First-principles data

Within r²SCAN+U, KMn2O12P3 (R-3) is found to have a ρ of 3.43 g/cm³ and an energy above the convex hull of competing phases of -1 meV per atom.
Within r2SCAN, Ca3Hg3Sb4 (I-43d) is found to have a ρ of 7.29 g/cm³, an energy above the convex hull of competing phases of 58 meV per atom and an E_coh per atom of 2.39 eV atom⁻¹.
GdO28Sn2TaV8 (P-1) was studied in r2SCAN, where its ρ equals 3.56 g/cm³, its energy above the convex hull of competing phases equals 10 meV per atom and its E_coh per atom equals 5.94 eV atom⁻¹.
Within r2SCAN, O8Ti3Zr (C222) is found to have a ρ of 4.14 g/cm³, an energy above the convex hull of competing phases of 33 meV per atom and an E_coh per atom of 6.94 eV atom⁻¹.